Computed values

| Compound | Case | Functional | Quadrupole coupling eQVzz/h of ¹⁴N [MHz] | Net spin on the atom (in its Voronoi cell) [electrons] |
|---|---|---|---|---|
| wurtzite gallium nitride | Ca substituting for Ga next to Mg substituting for Ga, charge 0, spin 1, about C1 symmetry, nucleus: N with 3 Ga at 1.95 to 1.99 Å and 1 Ca at 2.27 Å, 3.85 Å from the atom with the most spin | r²SCAN on HSE06 geometries | 1.94 | 0.542 |